ferroelectric o-phase (Pca21) Hf$_{0.5}$Zr$_{0.5}$O$_{2}$ (001) layer between two grounded Ti-terminated TiN (111) contacts, 8 cation planes thick, ordered alloy, rock-salt TiN strained to fit the film, abrupt single-domain model, polarization counted from cubic fluorite, polarized from bottom to top, with one O vacancy between cation planes 2 and 3 from the bottom, on a site that is threefold in the bulk, one per 79 Å², neutral cell, planes counted from the interface that the polarization points away from by r²SCAN+rVV10 (remark: not checked against measurements; the film became distorted at an interface) => LDOS at E$_{F}$ (cation plane 1) 0.24 per eV per cation, LDOS at E$_{F}$ (cation plane 2) 0.015 per eV per cation, LDOS at E$_{F}$ (cation plane 3) 0.0024 per eV per cation, LDOS at E$_{F}$ (cation plane 4) 0.00035 per eV per cation, LDOS at E$_{F}$ (cation plane 5) 0.0011 per eV per cation, LDOS at E$_{F}$ (cation plane 6) 0.014 per eV per cation
Pca2_1 HfO$_{2}$(111) ferroelectric capacitor with Ag(111) electrodes under short-circuit boundary conditions, 6 cation planes thick, fcc Ag strained to fit the film, abrupt single-domain model, P relative to cubic fluorite, planes numbered from the interface P points away from by r²SCAN+rVV10 (remark: not checked against measurements; the electrode is strained by up to 7.0%; an electrode reconstructed) => LDOS at E$_{F}$ (cation plane 1) 0.022 per eV per cation, LDOS at E$_{F}$ (cation plane 2) 0.0012 per eV per cation, LDOS at E$_{F}$ (cation plane 3) 8.2e-05 per eV per cation, LDOS at E$_{F}$ (cation plane 4) 0.00021 per eV per cation, LDOS at E$_{F}$ (cation plane 5) 0.0045 per eV per cation, LDOS at E$_{F}$ (cation plane 6) 0.081 per eV per cation
short-circuited capacitor of monoclinic P21/c ZrO$_{2}$ (001) between O-terminated IrO$_{2}$(100) electrodes, 8 cation planes thick, clamped to the polar phase's lattice, twofold axis a along the polar phase's long axis, rutile IrO2 strained to fit the film, single domain, planes counted from an interface, mean of both sides by r²SCAN+rVV10 (remark: not checked against measurements; an electrode reconstructed) => LDOS at E$_{F}$ (cation plane 1) 0.035 per eV per cation, LDOS at E$_{F}$ (cation plane 2) 0.0013 per eV per cation, LDOS at E$_{F}$ (cation plane 3) 0.00012 per eV per cation, LDOS at E$_{F}$ (cation plane 4) 8.5e-06 per eV per cation
polar Pca2_1 Hf$_{0.5}$Zr$_{0.5}$O$_{2}$(001) slab between the (110) faces of two niobium electrodes shorted together, 8 cation planes thick, ordered alloy, bcc Nb strained to fit the film, abrupt single-domain model, polarization counted from cubic fluorite, polarized from bottom to top, with one O moved from the film's outermost layer into the electrode at the bottom interface, one per 79 Å², neutral cell, planes counted from the interface that the polarization points away from by r²SCAN+rVV10 (remark: not checked against measurements) => LDOS at E$_{F}$ (cation plane 1) 0.14 per eV per cation, LDOS at E$_{F}$ (cation plane 2) 0.0087 per eV per cation, LDOS at E$_{F}$ (cation plane 3) 0.00080 per eV per cation, LDOS at E$_{F}$ (cation plane 4) 0.00010 per eV per cation, LDOS at E$_{F}$ (cation plane 5) 0.00017 per eV per cation, LDOS at E$_{F}$ (cation plane 6) 0.0020 per eV per cation